Computed values

Within PET-MAD-S 1.6 (machine-learned potential), InAlTe$_{2}$ in R-3m, no. 166 is found to have an elastic constant C$_{44}$ of 25.34 GPa. LiRuSc$_{2}$ in Fm-3m, no. 225 was studied in r2SCAN, where its electronic DOS in a window of about ±0.2 eV centered on the Fermi energy equals 0.683 states/eV per atom and its average v$_{F}$ equals 4.110 10⁵ m/s.